| Crystal | Space group | Functional | Result |
|---|---|---|---|
| TiNi₅Ga₂ | I4/mmm, tetragonal | r2SCAN meta-GGA | electrons per atom (filled shells, Ti 3d) 2.9; band centre from the Fermi level (filled shells, Ti 3d) -2.75 eV; electrons per atom (filled shells, Ni 3d) 8.9; band centre from the Fermi level (filled shells, Ni 3d) -2.24 eV; electrons per atom (filled shells, Ga 4s) 1.1; band centre from the Fermi level (filled shells, Ga 4s) -7.93 eV |
| KHg₂AlS₄ | I222, orthorhombic | r2SCAN+rVV10 | band centre from the valence band top (filled shells, S 3p) -1.79 eV |
| LiCdInO₃ | P2₁/m, monoclinic | r2SCAN meta-GGA | hole mass (along b) 0.75 m_e; hole mass (at 15° from [101]) 3.2 m_e; hole mass (along [10−1]) 29 m_e |
| Fe₅RuIr₆ | Immm, orthorhombic | r2SCAN meta-GGA | calculated band gap with spin-orbit coupling 0.00 eV |
| Rb₂LiPbBr₅ | Cmc2₁, orthorhombic | r2SCAN+rVV10 shifted to the HSE06 gap | refractive index at 589 nm (along a) 1.93; refractive index at 589 nm (along b) 1.94; refractive index at 589 nm (along c) 1.89 |
| Ag₇Au₅ | Pmm2, orthorhombic | r2SCAN meta-GGA | calculated band gap 0.0 eV |
| NiGe₄ | I4/mmm, tetragonal | r2SCAN meta-GGA | resistivity times mean free path along worst axis 10.1 ×10⁻¹⁶ Ω m² |
| Ca2Pd4Sb3 | Cmce | r2SCAN meta-GGA | states at the Fermi level 0.32 per eV per atom |
| BaPt2Zn | R-3m | r2SCAN meta-GGA | resistivity times mean free path along worst axis 41.6 ×10⁻¹⁶ Ω m² |
| La₂TlGe₂ | P4/mbm, tetragonal | r2SCAN meta-GGA | mean interband ε2 from 800 to 2500 nm 27 |
| CaYF5 | C2/c | r2SCAN meta-GGA | volume 13 Å³/atom |
| La₂Rh₂Ir₃B₄ | Fmmm, orthorhombic | r2SCAN meta-GGA | mean Bader basin volume (La) 19.3 Å³; mean Bader basin volume (Rh) 15.6 Å³; mean Bader basin volume (Ir) 18.6 Å³; mean Bader basin volume (B) 8.2 Å³ |
| Sr₄Pd₂Ga₃ | C2/m, monoclinic | r2SCAN meta-GGA | nearest neighbours (Pd–Ga) 2.59 Å; nearest neighbours (Sr–Pd) 3.08 Å |
| SrLaRh | R-3m | r2SCAN+rVV10 | colour CIELAB (L*) 73; colour CIELAB (a*) -3; colour CIELAB (b*) -2; colour CIELAB (C*) 3 |
| La₂CrB₁₀ | Pbam, orthorhombic | r2SCAN meta-GGA | nearest neighbours (B–B) 1.71 Å; nearest neighbours (Cr–B) 2.22 Å; nearest neighbours (La–B) 2.95 Å |
| auric selenide | C2/c, monoclinic | r2SCAN+rVV10 | mean electron mass 0.64 m_e |